GaAgMg2Te3Se (Cm) / DFT-HSE06 / heat of formation: -0.77 eV atom⁻¹
AgAu5Cu (Imm2) / MACE-MPA-0 (machine-learned potential) / heat of formation: -0.02 eV atom⁻¹
tantalum molybdenum oxide (Ta2MoO6) (P-31m) / DFT-PBEsol (remark: doubtful) / heat of formation: -2.36 eV atom⁻¹
Zn4SSeTe2 (P-4m2) / SevenNet-l3i5 (machine-learned potential) / heat of formation: -0.58 eV atom⁻¹
strontium iron rhodium arsenide (SrFeRhAs2) (C2) / r²SCAN-L (remark: doubtful: it includes the strain energy of another functional's geometry) / heat of formation: -0.67 eV atom⁻¹
W3TaS7Te (P3m1) / DFT-r2SCAN (remark: doubtful: it includes the strain energy of another functional's geometry) / heat of formation: -0.83 eV atom⁻¹
Y2AuPt3 (P4mm) / DFT-r2SCAN / heat of formation: -0.98 eV atom⁻¹
gold copper zirconium telluride (Au2CuZrTe4) (I-42m) / vdW-DF2 (remark: doubtful: it includes the strain energy of another functional's geometry) / heat of formation: -0.06 eV atom⁻¹
Bi2AsTe (R-3m) / RPA@r²SCAN / heat of formation: 0.00 eV atom⁻¹
Ga4AlBP4Sb2 (Cm) / DFT-r2SCAN / heat of formation: -0.31 eV atom⁻¹
Ti5Au7 (C2/m) / DFT-PBEsol / heat of formation: -0.42 eV atom⁻¹
Mg2Cd3Se4Te (Imm2) / DFT (LDA) / heat of formation: -0.77 eV atom⁻¹
nickel tin antimonide (Ni3Sn2Sb) (P4/mmm) / PET-OMat-S (machine-learned potential) / heat of formation: 0.05 eV atom⁻¹
zirconium titanium oxide (ZrTi3O8) (Cm) / DFT-PBEsol / heat of formation: -3.23 eV atom⁻¹
Mn-Os-Ga compound Mn4OsGa (C2/m) / DFT-PBEsol (remark: doubtful) / heat of formation: 0.00 eV atom⁻¹
Ag6InSn (P-6m2) / PET-OMAD-S (machine-learned potential) / heat of formation: -0.05 eV atom⁻¹
AlIn2BSb4 (Amm2) / PBEsol+D3(BJ) (remark: doubtful: it includes the strain energy of another functional's geometry) / heat of formation: 0.25 eV atom⁻¹
V-Al compound V3Al (P4/mmm) / DFT-HSE06 / heat of formation: -0.22 eV atom⁻¹
SiSe2 (P2_1/c) / SevenNet-0 (machine-learned potential) (remark: doubtful: it includes the strain energy of another functional's geometry) / heat of formation: -0.44 eV atom⁻¹ [measured: SiSe2 (phase not stated): formation enthalpy -177.6 kJ/mol, or -0.6136 eV/atom (single crystal, 298.15 K, fluorine combustion calorimetry)]
Sn2InAl2PtSr3 (Amm2) / DFT-PBEsol / heat of formation: -0.61 eV atom⁻¹
Ta-Nb-Ga compound Ta4NbGa3 (I4/mmm) / DFT (LDA) / heat of formation: -0.15 eV atom⁻¹
V2MoTaGeSi (Pm) / PET-OMat-S (machine-learned potential) / heat of formation: -0.38 eV atom⁻¹
P4Te3 (R-3m) / DFT-r2SCAN / heat of formation: 0.30 eV atom⁻¹
cubic ZrO2 (Fm-3m) / DFT (LDA) (remark: doubtful: it includes the strain energy of another functional's geometry) / heat of formation: -4.00 eV atom⁻¹ [measured: ZrO2 (baddeleyite, P21/c): formation enthalpy -1100.6 kJ/mol (298 K)]
titanium nitride (Ti4N3) (I4/mmm) / DFT-PBEsol / heat of formation: -1.71 eV atom⁻¹
GaInB2P4 (C2), C2 ordered phase / DFT-PBEsol / heat of formation: -0.06 eV atom⁻¹
SnSeTe (I2_12_12_1) / TPSS (remark: doubtful: it includes the strain energy of another functional's geometry) / heat of formation: -0.21 eV atom⁻¹
Mo3Pt5 (Pbam) / DFT-r2SCAN / heat of formation: -0.23 eV atom⁻¹
platinum nickel palladium silicide (Pt5NiPdSi2) (I-4m2) / DFT-PBEsol / heat of formation: -0.35 eV atom⁻¹
iron manganese selenide (FeMnSe3) (Cmc2_1) / DFT-r2SCAN (remark: doubtful: it includes the strain energy of another functional's geometry) / heat of formation: -0.28 eV atom⁻¹
rubidium thallium gold iodide (RbTlAu2I4) (I222) / GAM (remark: doubtful: it includes the strain energy of another functional's geometry) / heat of formation: -0.75 eV atom⁻¹
LiNa3B4C4 (P-6m2) / DFT-r2SCAN / heat of formation: -0.20 eV atom⁻¹